Simulation summary

gamma-gallium selenide, Pb substituting for Ga (Pb(Ga)) (site 2 of 2), 1/14 substitution; r²SCAN+D3(BJ); energy of substitution 1.9 eV
trigonal calcium copper sulfide CaCu2S2 [P-3m1, no. 164], (11-20) surface plane, t_film = 3.8 Å; r²SCAN+D4; calculated direct gap E_g,dir 1.763 eV